DFT results

RbAlTe₂ (space group C2/c) | DFT (LDA) | heat of formation: -0.81 eV atom⁻¹
AgAl3As2Se2 (space group P-4m2) | DFT (LDA) | heat of formation: -0.51 eV atom⁻¹